Be<sub>3</sub>ZnCd<sub>2</sub>Se<sub>3</sub>Te<sub>3</sub> in P31m, trigonal was studied in GW (G₀W₀@r2SCAN), where its calculated band gap E<sub>g</sub> equals 2.6 eV.
Within r2SCAN+rVV10, the (100) face of V<sub>2</sub>AuS<sub>4</sub> in Imm2, orthorhombic (4.7-Å-thick slab) is found to have a calculated band gap E<sub>g</sub> of 0.0 eV.
The (110) face of LiNbOsSn in F-43m, cubic (13.4-Å-thick slab) was studied in HISS, where its calculated band gap E<sub>g</sub> equals 0.0 eV.
Within r2SCAN, MgZn<sub>3</sub>Pt<sub>6</sub>Si<sub>2</sub> in R3m, rhombohedral is found to have a calculated band gap E<sub>g</sub> of 0.0 eV.
LiCaBi in Pnma, orthorhombic was studied in HSE12s, where its calculated band gap E<sub>g</sub> equals 1.0 eV.
LaYAlGa in I-4m2 was studied in HSE06, where its calculated band gap E<sub>g</sub> equals 0.0 eV.
Ti<sub>4</sub>BiN<sub>2</sub>S in P-6m2, hexagonal was studied in HSE12, where its calculated band gap E<sub>g</sub> equals 0.0 eV.
TiCo<sub>2</sub>Se<sub>3</sub> in P2<sub>1</sub>/m, monoclinic was studied in LDA, where its calculated band gap E<sub>g</sub> equals 0.0 eV.
Within PBEsol, the (100) face of Ti<sub>2</sub>Mo<sub>2</sub>N<sub>3</sub> in I4/mmm, tetragonal (10.5-Å-thick slab) is found to have a calculated band gap E<sub>g</sub> of 0.0 eV.
Experimentally, bulk LaSb (NaCl type, Fm-3m) has a band gap of 0 eV (a metal, no gap). Within MGGAC, the (110) surface of LaSb in P4/mmm (14.6 Å film) is found to have a calculated band gap E<sub>g</sub> of 0.0 eV.
Rh2AgCu3 in P4/mmm was studied in r2SCAN, where its calculated band gap E<sub>g</sub> equals 0.0 eV.
The (100) face of Zr<sub>2</sub>Rh<sub>2</sub>Ag in P4/mbm, tetragonal (7.5-Å-thick slab) was studied in HSE06, where its calculated band gap E<sub>g</sub> equals 0.0 eV.
The (10-11) face of Ni<sub>2</sub>Se<sub>3</sub> in R-3c, rhombohedral (5.0-Å-thick slab) was studied in r2SCAN+rVV10, where its calculated band gap E<sub>g</sub> equals 0.0 eV.
The (10-11) face of CoPt<sub>2</sub>O<sub>6</sub> in P-31m, trigonal (12.0-Å-thick slab) was studied in HISS (remark: doubtful), where its calculated band gap E<sub>g</sub> equals 0.4 eV.
Within HSE06, TaNbW<sub>2</sub>Co<sub>12</sub> in Fmm2, orthorhombic is found to have a calculated band gap E<sub>g</sub> of 0.0 eV.
The (11-20) face of SrMgAg<sub>2</sub>Ga<sub>2</sub> in P-3m1, trigonal (9.0-Å-thick slab) was studied in mTASK, where its calculated band gap E<sub>g</sub> equals 0.0 eV.
TiW<sub>6</sub> in R-3, rhombohedral was studied in MS-PBEl, where its calculated band gap E<sub>g</sub> equals 0.0 eV.
Within HSE06, the (001) face of Ta<sub>2</sub>WGe<sub>6</sub> in C222, orthorhombic (13.4-Å-thick slab) is found to have a calculated band gap E<sub>g</sub> of 0.0 eV.
MnSn<sub>4</sub>Se<sub>5</sub> in I4, tetragonal was studied in OFR2, where its calculated band gap E<sub>g</sub> equals 0.4 eV.
Within r2SCAN, KNa2P in Pmmn is found to have a calculated band gap E<sub>g</sub> of 0.7 eV.
Within r2SCAN, the (11-20) face of NiAs-type ScTe (10.1-Å-thick slab) is found to have a calculated band gap E<sub>g</sub> of 0.0 eV.
Within HSEsol+SOC, NbAu in Cmme is found to have a calculated band gap E<sub>g</sub> of 0.0 eV.
Within HSE06, NpAu2Si2 in I4/mmm is found to have a calculated band gap E<sub>g</sub> of 0.0 eV.
The (010) face of Sr<sub>2</sub>Cu<sub>2</sub>HfSe<sub>5</sub> in C2/m, monoclinic (4.0-Å-thick slab) was studied in HSE06, where its calculated band gap E<sub>g</sub> equals 2.9 eV.
Within HSE12s, the (10-10) face of Ti<sub>3</sub>Nb<sub>3</sub>Ge<sub>2</sub>Si in P-62m, hexagonal (11.8-Å-thick slab) is found to have a calculated band gap E<sub>g</sub> of 0.0 eV.
Within rev-vdW-DF2, ordered WS<sub>1.5</sub>Te<sub>0.5</sub> in P2/m, monoclinic is found to have a calculated band gap E<sub>g</sub> of 0.6 eV.
Ta<sub>2</sub>W<sub>5</sub> in C2/m, monoclinic was studied in PBEsol, where its calculated band gap E<sub>g</sub> equals 0.0 eV.
Within HSE06, a (001)-oriented film of SrPtIn (≈14-Å-thick layer with the outermost Pt substituted by Cu, indices in the ordered crystal's lattice basis) is found to have a calculated band gap E<sub>g</sub> of 0.0 eV.
The (11-20) face of La<sub>3</sub>P<sub>2</sub>S in P-3m1, trigonal (10.5-Å-thick slab) was studied in r2SCAN+SOC, where its calculated band gap E<sub>g</sub> equals 0.0 eV.
Experiment gives Co2Ge (hexagonal, P63/mmc) a band gap of 0 eV (metallic, no gap). Co<sub>2</sub>Ge in P4/nmm, tetragonal was studied in r2SCAN+rVV10, where its calculated band gap E<sub>g</sub> equals 0.0 eV.
Within r2SCAN, ScBiSe<sub>3</sub> in P2<sub>1</sub>/m, monoclinic is found to have a calculated band gap E<sub>g</sub> of 1.2 eV.
Within SCAN+rVV10, the (0001) face of VMo<sub>6</sub> in R-3m, rhombohedral (6.3-Å-thick slab) is found to have a calculated band gap E<sub>g</sub> of 0.0 eV.